(11$\bar{2}$0)-oriented ZrAuIn surface [P6$_{3}$mc], film 6.9 angstroms in thickness / HSE06 / work function Φ 4.49 eV
(10$\bar{1}$0)-oriented Sc$_{3}$AgAl$_{3}$Ge$_{2}$ surface [P$\bar{6}$2m], film 11.7 angstroms in thickness / PBEsol / work function Φ 3.38 eV
(100)-oriented Zr$_{5}$NbC$_{5}$ surface [C2/m], film 4.9 angstroms in thickness / r²SCAN+SOC / work function Φ 3.42 eV
Au6Ag5Sn [C2/m], (010) surface, 8.7 Å film / EV93 / work function Φ 3.79 eV
(001)-oriented Hf$_{2}$RuAu$_{6}$ surface [C2/m], film 18.5 angstroms in thickness / HSE06 / work function Φ 4.49 eV
(001)-oriented La$_{3}$Ni$_{2}$Si$_{3}$ surface [Cmcm], film 7.6 angstroms in thickness / r²SCAN+rVV10 / work function Φ 3.85 eV
(11$\bar{2}$0)-oriented Hf$_{2}$GaC surface [R$\bar{3}$m], film 8.1 angstroms in thickness / rev-vdW-DF2 / work function Φ 3.49 eV
(001)-oriented Nb$_{2}$W$_{8}$Mo surface [C2/m], film 20.5 angstroms in thickness / HSE06 / work function Φ 3.91 eV
(110)-oriented FeRhCoGa surface [F$\bar{4}$3m], film 8.2 angstroms in thickness / HSE06 / work function Φ 4.74 eV
Ti2V3C4 [C2/m], (001) surface, 12.7 Å film / PBEsol / work function Φ 3.10 eV
Sc2FeAg [P4/mmm], (110) surface, 6.6 Å film / PBEsol (remark: doubtful) / work function Φ 3.89 eV
(010)-oriented TiMoTaC$_{3}$ surface [C2/m], film 13.9 angstroms in thickness / r2SCAN / work function Φ 4.07 eV
(11$\bar{2}$0)-oriented Sr$_{2}$NiGe surface [R3m], film 4.2 angstroms in thickness / HSEsol / work function Φ 2.86 eV
Hf4ZrC2N3 [C2/m], (110) surface, 9.1 Å film / TM / work function Φ 3.95 eV
NiAg8 [I4/mmm], (110) surface, 6.0 Å film / HSE06 / work function Φ 4.09 eV
(0001)-oriented ZnIr$_{2}$Sn$_{2}$ surface [P$\bar{3}$m1], film 11.0 angstroms in thickness / PBEsol / work function Φ 4.31 eV
(10$\bar{1}$0)-oriented Ca$_{4}$RhAu$_{3}$ surface [R$\bar{3}$m], film 7.2 angstroms in thickness / HSE06 / work function Φ 2.87 eV
(100)-oriented ZrCoSi surface [P4/nmm], film 16.7 angstroms in thickness / PBEsol / work function Φ 3.99 eV
RuIn$_{3}$, (100) thin film, ~7 Å thick, outermost In replaced by Pb / LDA / work function Φ 4.14 eV
(010)-oriented AgCu$_{9}$ surface [C2/m], film 5.4 angstroms in thickness / HISS (remark: doubtful) / work function Φ 4.31 eV
Nb$_{4}$GeSe$_{8}$ [C2/m], nanosheet, 1-layer / rVV10 / work function Φ 5.57 eV
SrPt$_{2}$ZnGe, (100) thin film, thickness t ≈ 9 Å (ordered-cell indices), Ni substitution at the outermost Pt sites / HSE06 / work function Φ 3.39 eV
(110)-oriented Co$_{2}$PtPd surface [P4/mmm], film 5.6 angstroms in thickness / r2SCAN / work function Φ 4.87 eV
(110)-oriented PtGe$_{2}$ surface [Pnnm], film 8.5 angstroms in thickness / r2SCAN / work function Φ 4.35 eV